compound & system & theory & remark & vertical level above valence band of GaAs (charge +2 to +1) [eV] & relaxation energy after the vertical transition (charge +2 to +1) [eV] & mass-weighted displacement ΔQ between the charge states (+2/+1) [amu^½ Å] \\
\hline
substitutional Ga on the As site near the interface of HfO$_{2}$ on GaAs(110) & 7.3 Å into the GaAs from interface 1, the upper (110) face of GaAs against HfO2, at a site bonded to 4 Ga & DFT-HSE06 & one site in one model; one charge is only metastable; this method missed its lab check; includes rebonding & 0.19 & 0.56 & 7.3 \\